formula  space group  system  theory  remark  result
gas-phase dissociative ionization e⁻ + AsMe2(OiPr) → AsMe2 + OiPr⁺ (rearranged) + 2 e⁻  -  -  ωB97M-V//ωB97X-D3(BJ)  not checked against measurements  thermochemical threshold Eth(0 K) 8.67 eV
alpha-Al2O3  R-3c  C on O's site next to Zn on Al's site, charge +2, spin 1/2, about C1 symmetry, nucleus: Al with 5 O at 1.84 to 1.99 Å and 1 C at 2.18 Å, 2.18 Å from the atom with the most spin  PBEsol on HSE06 geometries  -  quadrupole coupling constant CQ(²⁷Al) 5.05 MHz; Voronoi atomic spin population ρ 0.030 electrons
amorphous ternary oxide containing gallium and zinc in a mole ratio of 1 to 1  -  Ga atom (neighbours O at 1.81, 1.86, 1.87 and 1.92 Å; nearest metal Ga at 3.04 Å; 4.73 Å from the defect) at an O vacancy holding one H (charge 0; as H on metal; the missing O was bonded to 1 Ga and 3 Zn; nearest metals Zn at 1.8 Å, Zn at 1.9 Å, Ga at 1.9 Å, Ga at 2.9 Å and Zn at 3.0 Å)  LAK on r2SCAN geometries  a learned potential made the glass; it may ionize in a larger cell; this form is never the stable one in HSE06  spin-up minus spin-down s-electron count in the atomic PAW sphere 0.006 electrons; p component of the local spin magnetization in the PAW sphere 0.002 electrons; local d spin magnetization in the PAW sphere 0.001 electrons
V_O–N complex near the a-SiO2/a-InGaZnO4 interface  -  depth in a-SiO2 = 5.6 Å, relative to interface 1  r2SCAN  one site in one model; a lower state of another sort isn't counted; not checked against measurements  passivation reaction energy referenced to N2 molecules, with the Fermi level at mid-gap of amorphous InGaZnO4 (negative = exothermic) 3.35 eV; passivation reaction energy with NH3 as source and 3/2 H2 as by-product, EF at mid-gap of amorphous InGaZnO4 (negative if exothermic) 4.34 eV